First-principles data

Within r2SCAN+D4, Nb4CuTe2Se6 (space group C2/m, No. 12) is found to have a cell volume per atom of 22.2 Å3/atom.